Simulation summary

MgHfRh4Zn2 (P4/mmm) | PBEsol | formation energy from the elements: -0.6 eV atom⁻¹
Pb3Sn3Se2Te4 (C2/m), +1.5% biaxial strain in the (010) plane | PBEsol | computed electronic band gap: 0.0 eV
Ag2HgSnS4 (I-42m), -0.5% uniaxial deformation along [001] | PBEsol | V/N: 24 A^3/atom
InGa2AlSb4 (I-4) | r2SCAN | formation energy from the elements: -0.2 eV atom⁻¹
InGaPAs (P3m1) | HSE06 | computed electronic band gap: 1.1 eV
Mg2AgGaSe4 (I-42m) | HSE06 | computed smallest valence-to-conduction band gap at the same k-point: 2.488 eV
CuAuIn (Imma) | OFR2 | electronic density of states near the Fermi level (within about 0.2 eV): 0.268 states/eV per atom
TiN, biaxially strained by -2.4% in the (111) plane | HSE06 | computed electronic band gap: 0.0 eV [experiment: unstrained TiN (rock-salt (B1), Fm-3m): band gap = 0 eV (a metal, no gap)]